At the RPBE level, a single Cu adatom on fcc Co(111) shows a closest Co separation at the diffusion saddle point (lowest-barrier hop) of 2.37 Å, a height h at the TS of the most favorable hop, above the top atom of the clean surface of 1.95 Å, a Bader charge at the saddle point for the most favorable hop of 0.01 e and an abs(ms) of the adatom from Hirshfeld partitioning, saddle point of the lowest-barrier hop of 0.06 μB.